Simulation summary

We ran r2SCAN+rVV10 on P-3m1 SiTe2(0001) on C2/m TaAs2(20-1) and found that its interface separation energy is 0.74 J m-2, its minimum interfacial distance is 2.70 Å and its Φ(SiTe2) − Φ(TaAs2) is -0.08 eV. We ran r2SCAN+rVV10 on Ta(110) in contact with AlN(10−10) (wurtzite structure) (remark: this method failed its lab check) and found that its work of interfacial separation per unit area is 3.42 J m-2, its min(W_sep, 2γ_metal) is 3.42 J m-2 and its angle of contact is 79 degrees. When SrH2(011) with a PaN(110) overlayer is calculated with r2SCAN+rVV10 (remark: this method failed a lab check: work of separation), the interface separation energy is 1.26 J m-2. When Ag(111) in contact with C-terminated Ti3AlC(001) (antiperovskite structure) is calculated with r2SCAN+rVV10, the work of interfacial separation per unit area is 2.03 J m-2, the min(W_sep, 2γ_metal) is 2.03 J m-2, the angle of contact is 50 degrees and the interface spacing is 2.25 Å.